Crystal, System, Functional, Remark, C_Q(¹⁷O) [MHz]
amorphous InGaZnO4 (cooled at 270 K/ps), "O atom (bonded to 1 In, 1 Ga and 1 Zn; 3.43 Å from the defect) at interstitial H (charge -1; as a hydroxyl; nearest metals Zn at 2.1 Å, Ga at 2.3 Å, Ga at 2.5 Å, In at 2.9 Å and In at 3.2 Å)", HSE06 on r2SCAN geometries, "such values missed their lab check; a learned potential made the glass; metals trap two of the electrons, and in HSE06 such forms are almost never as stable as charge +1; includes a lasting rearrangement of the glass", 6.45